We ran DFT (r2SCAN) on Ba2Ni3 (space group P-3m1) (remark: the magnetic order is undecided) and found that its max. atomic moment is 0.35 μB, its magnetisation μ_0M is 0.04 T, its abs(P(E_F)) is 42 % and its FM stabilisation energy against the most favourable competing order is 0.0 meV per magnetic atom.

When CoO6SeSr2 (space group #225) is calculated with DFT (r2SCAN), the max. atomic moment is 2.49 μB, the magnetisation μ_0M is 0.00 T and the FM stabilisation energy against the most favourable competing order is -45 meV per magnetic atom.

We ran DFT (r2SCAN) on CuNi2O4 (space group #10) and found that its max. atomic moment is 1.50 μB and its magnetisation μ_0M is 0.00 T.

When LaRhAsO (space group P4/nmm) is calculated with DFT (r2SCAN) (remark: the magnetic order is undecided), the max. atomic moment is 0.24 μB, the magnetisation μ_0M is 0.05 T, the abs(P(E_F)) is 39 % and the FM stabilisation energy against the most favourable competing order is 0.0 meV per magnetic atom.

When BeHf (space group #63) is calculated with DFT (r2SCAN) (remark: the magnetic order is undecided), the max. atomic moment is 0.11 μB, the magnetisation μ_0M is 0.11 T, the abs(P(E_F)) is 28 % and the FM stabilisation energy against the most favourable competing order is 3 meV per magnetic atom.

We ran DFT (r2SCAN) on LiRh (space group #187) (remark: the magnetic order is undecided) and found that its max. atomic moment is 0.48 μB, its magnetisation μ_0M is 0.00 T, its abs(P(E_F)) is 0.0 % and its FM stabilisation energy against the most favourable competing order is -4 meV per magnetic atom.

We ran DFT (r2SCAN) on B4Lu3Y (space group #166) (remark: the magnetic order is undecided) and found that its max. atomic moment is 0.14 μB, its magnetisation μ_0M is 0.02 T, its abs(P(E_F)) is 5 % and its FM stabilisation energy against the most favourable competing order is -3 meV per magnetic atom.

We ran DFT (r2SCAN) on Mn2PtZn (space group I4/mmm) and found that its max. atomic moment is 3.97 μB, its magnetisation μ_0M is 0.00 T, its abs(P(E_F)) is 0.0 % and its FM stabilisation energy against the most favourable competing order is -72.4 meV per magnetic atom.

We ran r2SCAN+rVV10 on Cr2NiS2Se2 (space group #12) and found that its max. atomic moment is 2.67 μB, its magnetisation μ_0M is 0.00 T and its FM stabilisation energy against the most favourable competing order is -50 meV per magnetic atom.

We ran DFT (r2SCAN) on C5Ta4V (space group #87) and found that its max. atomic moment is 1.14 μB and its abs(P(E_F)) is 0.0 %.

When Cu3S2 (space group #113) is calculated with DFT (r2SCAN), the max. atomic moment is 0.16 μB, the magnetisation μ_0M is 0.10 T, the abs(P(E_F)) is 40 % and the FM stabilisation energy against the most favourable competing order is 5 meV per magnetic atom.

When Ba2Pd2Tl (space group #71) is calculated with r2SCAN+rVV10, the max. atomic moment is 0.05 μB, the magnetisation μ_0M is 0.04 T, the abs(P(E_F)) is 21 % and the FM stabilisation energy against the most favourable competing order is 4.4 meV per magnetic atom.